First-principles data

Q: What does r2SCAN-D4/SMD//B3LYP-D4 with 12 explicit outer waters give for the aqueous equilibrium [YCl(H2O)7]²⁺ + Cl⁻ ⇌ [YCl2(H2O)6]⁺ + H2O (remark: the same calculation in ωB97M-V/SMD missed its lab check; the method's mean absolute error on like measurements is 1.9 log units; a species may have a lower form)?
A: The decadic logarithm of the complexation constant at 25 °C is -4.1.

Task: estimate the r2SCAN-D4/SMD//B3LYP-D4 with 12 explicit outer waters result for the reaction of [FeF2(H2O)4]⁺ with F⁻ in water to give dissolved [FeF3(H2O)3] and H2O (remark: the same calculation in ωB97M-V/SMD missed its lab check; the method's mean absolute error on like measurements is 1.9 log units).
Answer: decadic logarithm of the complexation constant at 25 °C 2.4

Q: What does ωB97M-V/SMD//B3LYP-D4 with 12 explicit outer waters give for the aqueous equilibrium [Ti(H2O)7]⁴⁺ + Cl⁻ ⇌ [TiCl(H2O)5]³⁺ + 2 H2O (remark: this method missed its lab check; the method's mean absolute error on like measurements is 1.8 log units)?
A: The decadic logarithm of the complexation constant at 25 °C is 5.9 and the standard Gibbs free energy of reaction at 25 °C is -33.5 kJ/mol.

Task: estimate the r2SCAN-D4/SMD//B3LYP-D4 with 12 explicit outer waters result for the reaction [In(H2O)6]³⁺ + C6H12NO4⁻ ⇌ [In(C6H12NO4)(H2O)3]²⁺ + 3 H2O in aqueous solution (ligand, in any protonation state: bicinate) (remark: the same calculation in ωB97M-V/SMD missed its lab check; the method's mean absolute error on like measurements is 1.9 log units).
Answer: decadic logarithm of the complexation constant at 25 °C 11.1

Q: What does ωB97M-V/SMD//B3LYP-D4 with 12 explicit outer waters give for the aqueous-phase ligand substitution step [Cu(H2O)6]²⁺ + NH2OH ⇄ [Cu(NH2OH)(H2O)5]²⁺ + H2O (ligand, in any protonation state: hydroxylamine) (remark: this method missed its lab check; the method's mean absolute error on like measurements is 1.8 log units)?
A: The decadic logarithm of the complexation constant at 25 °C is 4.3 and the standard Gibbs free energy of reaction at 25 °C is -24.6 kJ/mol.

Q: What does LC-ωPBE-D3(BJ)/SMD//B3LYP-D4 with no outer waters give for the reaction [Ni(H3SiO4)(H2O)5]⁺ + H3SiO4⁻ ⇌ [Ni(H3SiO4)2(H2O)4] + H2O in water (ligand, in any protonation state: silicate) (remark: the same calculation in ωB97M-V/SMD missed its lab check; the method's mean absolute error on like measurements is 8.8 log units)?
A: The decadic logarithm of the complexation constant at 25 °C is 7.7.

Q: What does PBE0-D3(BJ)/SMD//B3LYP-D4 with no outer waters give for the aqueous equilibrium [Fe(H2O)6]³⁺ + P2O7⁴⁻ ⇌ [Fe(HP2O7)(OH)(H2O)3]⁻ + 2 H2O (ligand, in any protonation state: pyrophosphate) (remark: the same calculation in ωB97M-V/SMD missed its lab check; the method's mean absolute error on like measurements is 8.8 log units)?
A: The decadic logarithm of the complexation constant at 25 °C is 52.2.

Q: What does ωB97M-V/SMD//B3LYP-D4 with 12 explicit outer waters plus a DLPNO-CCSD(T) correction found without them give for the aqueous-phase displacement of H2O from the [TiF2(H2O)4]²⁺ ion by F⁻ to form [TiF3(H2O)3]⁺ (remark: the same calculation in ωB97M-V/SMD missed its lab check; the method's mean absolute error on like measurements is 2.3 log units)?
A: The decadic logarithm of the complexation constant at 25 °C is 8.4.

Q: What does PBE0-D3(BJ)/SMD//B3LYP-D4 with 12 explicit outer waters give for the reaction [Co(H2O)6]³⁺ + C3H2O4²⁻ ⇌ [Co(C3H2O4)(H2O)4]⁺ + 2 H2O in aqueous solution (ligand, in any protonation state: malonate) (remark: the same calculation in ωB97M-V/SMD missed its lab check; the method's mean absolute error on like measurements is 2.2 log units; a structure keeps a stray imaginary mode)?
A: The decadic logarithm of the complexation constant at 25 °C is 15.8.

Q: What does LC-ωPBE-D3(BJ)/SMD//B3LYP-D4 with no outer waters give for the reaction [Cu(H2O)6]²⁺ + C3H6NO2⁻ ⇌ [Cu(C3H6NO2)(H2O)4]⁺ + 2 H2O in aqueous solution (ligand, in any protonation state: β-alaninate) (remark: the same calculation in ωB97M-V/SMD missed its lab check; the method's mean absolute error on like measurements is 8.8 log units)?
A: The decadic logarithm of the complexation constant at 25 °C is 21.3.

Q: What does r2SCAN-D4/SMD//B3LYP-D4 with no outer waters give for the reaction [Sr(H2O)9]²⁺ + H2PO4⁻ ⇌ [Sr(H2PO4)(H2O)7]⁺ + 2 H2O in aqueous solution (ligand, in any protonation state: phosphate) (remark: the same calculation in ωB97M-V/SMD missed its lab check; the method's mean absolute error on like measurements is 8.8 log units)?
A: The decadic logarithm of the complexation constant at 25 °C is 3.1.

Q: What does ωB97M-V/C-PCM//B3LYP-D4 with no outer waters give for the aqueous equilibrium [LaF4(H2O)3]⁻ + F⁻ ⇌ [LaF5]²⁻ + 3 H2O (remark: the same calculation in ωB97M-V/SMD missed its lab check)?
A: The decadic logarithm of the complexation constant at 25 °C is 10.8.